Computed values

HSE06 run on CsS3 (space group #2) finished: calculated band gap = 2.40 eV
r²SCAN+U run on NpHgTl2I6 (space group #146) finished: sizes of spin moments (with spin-orbit coupling, Np) = 3.04 μB, net spin moment (with spin-orbit coupling) = 2.91 μB per formula unit
r²SCAN+rVV10 run on C12H16N4O6S (space group #4) finished: energy of formation = -0.36 eV per atom
r2SCAN run on AlPt2 (space group #51) finished: interband ε2 (3 eV) = 16, interband ε2 (5 eV) = 7.3